First-principles data

compound & symmetry & case & functional & remark & result \\
\hline
intermetallic ScAl & Pm$\bar{3}$m & O–vacancy complex ($\mathrm{O_{i}}$–$\mathrm{V_{Sc}}$) & r2SCAN & not checked against measurements & formation energy relative to that of O's most stable site (extreme Sc-rich limit, where a native defect costs no energy) 1.20 eV; formation energy relative to that of O's most stable site (extreme Al-rich limit, where a native defect costs no energy) 0.16 eV; formation energy relative to that of O's most stable site (chemical potentials midway between their two extremes) 0.63 eV \\
intermetallic Os$_2$Al$_3$ & I4/mmm & O–vacancy complex ($\mathrm{O_{i}}$–$\mathrm{V_{Al}}$), empty 2a site of the Al sublattice & RPBE & not checked against measurements; a lower pair with a displaced host atom isn't counted; only metastable, as the same atoms are lower as a pair & formation energy relative to that of O's most stable site (extreme Os-rich limit, where a native defect costs no energy) 2.55 eV; formation energy relative to that of O's most stable site (extreme Al-rich limit, where a native defect costs no energy) 5.13 eV; formation energy relative to that of O's most stable site (chemical potentials midway between their two extremes) 3.84 eV \\